crystal & space group & theory & temperature coefficient of resistance (TCR) at 300 K [% per K] & volume resistivity at 77 K [micro-ohm cm] & 300 K resistivity of a 8 nm line along the most conductive of the three axes [micro-ohm cm] & current-weighted electron mean free path at 300 K [nm] & τ$_{Drude}$ (300 K) [fs] & Wiedemann–Franz electronic thermal conductivity at 300 K [W/(m K)] \\
\hline
DyIr2Si2 & I4/mmm & DFT-r2SCAN & 0.38 & 2.9 & 22 & 10 & 13 & 40 \\